DFT results

rev-vdW-DF2 gives Ti substituting for Nb (site 1 of 3) in Nb5WC2N4 (Imm2) (1 in 10) a density of states N(E) averaged over approximately EF ± 0.4 eV of 0.389 states/eV per atom.
SCAN+rVV10 gives v(Ba)⁰ (next to 2 Ba, 6 Ca and 4 Sr) in Ba3Ca8Sr3 (P-1) (28-atom host supercell) a density of states N(E) averaged over approximately EF ± 0.4 eV of 1.301 states/eV per atom.
r²SCAN predicts that La substituting for Nb (7-fold site) in Nb5Se4 (I4/m) (1 in 15) has a density of states N(E) averaged over approximately EF ± 0.4 eV of 0.511 states/eV per atom.
PBEsol predicts that P(O) (next to 5 Hf and 1 Zr) in Hf3OZr (P1) (1 in every 6 substituted) has a density of states N(E) averaged over approximately EF ± 0.4 eV of 0.692 states/eV per atom.